Computed values

According to DFT-LDA, Sc-substituted m-phase ZrO2 (P21/c) with a Sc cation fraction of 6.25% and a compensating O-vacancy fraction of 1.56% (epitaxially strained to the (001) plane of the polar phase at -2% biaxial strain, in its own lowest-energy orientation, single Zr30Sc2O63 SQS) (remark: not checked against measurements) has an energy relative to the polar o-phase (Pca2_1) film of -25.6 meV per formula unit.
At the r²SCAN+rVV10 level, a polar Pca2_1 HfO2(111) slab between the Mo faces of two MoN(0001) electrodes shorted together (abrupt single-domain model, 6 cation planes across the film, NiAs-type MoN lattice-matched to the film by strain, polarization (cubic fluorite reference) pointing toward higher plane numbers) (remark: not checked against measurements; the electrode is strained by up to 5.9%) shows an average cation Bader charge in cation layer 1 of 2.50 e, an average cation Bader charge in cation layer 2 of 2.65 e, an average cation Bader charge in cation layer 3 of 2.66 e, an average cation Bader charge in cation layer 4 of 2.66 e, an average cation Bader charge in cation layer 5 of 2.66 e and an average cation Bader charge in cation layer 6 of 2.40 e.
According to transition-state theory on ωB97M-V//r²SCAN+rVV10, the reaction O-[C5H13O2Si]* + HfCp(NMe2)3 → O-Hf(C5H5)(NMe2)2* + [C5H13O2Si]NMe2 (HfCp(NMe2)3 = (cyclopentadienyl)tris(dimethylamido)hafnium) at a full inhibitor layer of trimethoxy(propyl)silane (bound by Si(nPr)(OMe)3 + H* → SiC5H13O2* + CH4O; 2.8 per nm²), less one molecule per cell, on amorphous SiO2 with 4.1 OH per 100 Å² of surface (cell footprint 1.45 nm², gas pressure set to 10 Pa) (remark: not checked against measurements; an unconfirmed saddle; one patch of a glass that a learned potential made; the separated products may be too high; the slab has a lower form; with estimated vibrations) has a log10 of the net rate per site in s⁻¹ at 150 °C, ignoring competing reactions of -22.0, a log10 of the net rate per site in s⁻¹ at 250 °C, ignoring competing reactions of -18.8 and a log10 of the net rate per site in s⁻¹ at 350 °C, ignoring competing reactions of -16.5.
According to CCSD(T)//ωB97X-D3(BJ), the gas-phase ion-pair formation e⁻ + SiF(OMe) → SiF⁺ + OCH3⁻ + e⁻ (remark: not checked against measurements) has a 0 K thermochemical limit for the reaction of 10.84 eV.
At the rev-vdW-DF2 level, a single Pt_Al defect 1.1 Å beneath the Al-terminated Al3Ti(110) surface shows a Pt z-coordinate relative to the top atoms of the clean slab (positive towards vacuum) of -1.15 angstrom, a shift of Pt from its lattice site of 0.04 angstrom, a d_min(Pt–Al) of 2.68 angstrom, a d_min(Pt–Ti) of 2.79 angstrom, a q_Bader(Pt) of -2.40 e and a maximum atomic displacement d_max in the host of 0.12 angstrom.
According to DFT (PBEsol), randomly placed P atoms on Si sites in WSi2 (space group I4/mmm) (3.2 per 100 lattice sites, or 5% of the Si sites) has a r.m.s. atomic displacement √⟨u²⟩ relative to the lattice sites of 0.02 angstrom and a largest principal strain against the perfect crystal at equal volume (in any cell, uncertain by up to 2 points) of 0.1 %.
According to r²SCAN+rVV10, Ta(110) with Ge in a quarter of its top layer (remark: the clean slab's structure differs between functionals; the added element's arrangement is assumed) has a WF of 4.37 eV.
At the r²SCAN with semicore states level, an O atom (bonded to 3 Ga at 1.85 to 1.93 Å) in a-Ga-Zn-O (cation ratio Ga:Zn = 5:1) (quenched structure 1, no defects) (remark: such values missed their lab check; a learned potential made the glass) shows a C_Q(¹⁷O) of 5.54 MHz.
At the r2SCAN meta-GGA level, Ag substituting for Ru at the Σ3 (112)[1-10] symmetric tilt grain boundary in CsCl-type RuAl (1.15 solute atoms per nm²) (remark: the solute's site lies off the boundary plane) shows a shortest Ag-Al contact of 2.65 angstrom, a shortest Ag-Ru contact of 2.96 angstrom, a q_Bader(Ag solute) of -0.98 e and a dilation normal to the GB plane relative to the clean GB of 0.03 angstrom.
At the LAK on r²SCAN geometries level, an O atom (neighbours Zn at 1.99 Å (which has 5 O), In at 2.03 Å (5 O), In at 2.05 Å (5 O); 1.57 Å from the defect) at an O vacancy (charge +1; the missing O was bonded to 3 In and 1 Ga; nearest metals In at 2.0 Å, In at 2.1 Å, In at 2.4 Å, Ga at 2.4 Å and Ga at 2.9 Å) in amorphous InGaZnO4 (remark: a learned potential made the glass; this form is never the stable one in HSE06) shows a site-projected s spin magnetisation (PAW sphere) of 0.007 electrons and an α minus β p-electron population in the atom's PAW sphere of 0.062 electrons.
At the RPBE level, a Si DB with three Si nearest neighbours near the interface of Si(001)/SiO2/HfO2 (0.6 Å into the Si from interface 4, the lower (001) face of Si against SiO2, total charge 0, reaction: Si• + H2 → Si-H + H) (remark: one path at one site in one model; the released atom ends up bonded, not free; an end point may not be fully relaxed; the same calculation in HSE06 missed its lab check) shows an energy change from the isolated neutral dangling bond and gaseous H2 to the initial state of 0.60 eV and a ΔE_rxn (separated reactants → separated products) of 1.50 eV.
At the r²SCAN on r²SCAN+rVV10 geometries level, V-substituted 2H-WS2 (P63/mmc, 4.17% of W replaced, N_V = 7.7×10²⁰ cm⁻³) (layered crystal in bulk form, neutral dopant superlattice, r2SCAN+rVV10 cell parameters of the undoped host, SOC excluded) (remark: the same calculation in HSE06 missed its lab check) shows a hole optical mass from rigid-band filling of the pure host to the same carrier concentration of 0.791 m₀ and an unscreened Drude plasma frequency of the pure host with equivalent rigid-band hole doping of 1.16 eV.
At the r²SCAN on r²SCAN+rVV10 geometries level, 2H-MoSe2 (P63/mmc) with a substitutional Ta_Mo density of 3.2×10²⁰ cm⁻³ (2% of the Mo sublattice) (layered crystal in bulk form, neutral dopant superlattice, r2SCAN+rVV10 cell parameters of the undoped host, SOC excluded) (remark: not checked against measurements) shows a theoretical forbidden energy gap of the dopant-free host of 0.998 eV.
According to detailed balance with unit sticking on RPBE//rev-vdW-DF2, SiH3F adsorbed on Si/Ti-terminated Ti5Si3(0001) (remark: the same calculation in rev-vdW-DF2 missed its lab check on binding energies; the program warned about an electronic state) has a common logarithm of the desorption rate coefficient k_des in s⁻¹ at 200 °C of -1.7, a common logarithm of the desorption rate coefficient k_des in s⁻¹ at 300 °C of 1.5 and a common logarithm of the desorption rate coefficient k_des in s⁻¹ at 400 °C of 3.8.
According to r2SCAN meta-GGA, an In atom (neighbours O at 2.05, 2.12, 2.14, 2.18 and 2.53 Å; nearest metal Zn at 3.13 Å; 2.11 Å from the defect) at an O vacancy (charge +1; the missing O was bonded to 1 In, 1 Ga and 1 Zn; nearest metals Ga at 1.7 Å, Zn at 1.9 Å, In at 2.1 Å, In at 3.2 Å and Ga at 3.3 Å) in amorphous 4:2:3 indium-gallium-zinc oxide (remark: not checked against measurements; a learned potential made the glass; this method's Ga and In couplings were 30 to 70% too small in two measured radicals; the isotropic part lacks core polarization; this form is never the stable one in HSE06) has an A_iso(¹¹⁵In) of 36.5 MHz, a ¹¹⁵In hyperfine interaction along the principal axis of weakest coupling of 22.5 MHz, a ¹¹⁵In hyperfine coupling tensor principal component (intermediate in magnitude) of 25.5 MHz and a principal value of A(¹¹⁵In) with the largest magnitude of 61.5 MHz.
According to ωB97M-V//ωB97X-D3(BJ), gaseous c-C4H2F6 (name: 1,1,2,2,3,3-hexafluorocyclobutane) has a F 2p character of the orbital vacated on vertical ionization of 51 %, a C 2p character of the orbital vacated on vertical ionization of 42 %, a vacated-MO fraction outside the free atoms' occupied AO shells (vertical ionization) of 6 % and a r_rms of the orbital vacated on vertical ionisation of 1.8 angstrom.